DFT results

Crystal; Symmetry; Functional; Cell volume per atom [Å³/atom]
ordered Cd0.75Hg0.25Te; #25; PBEsol; 34.2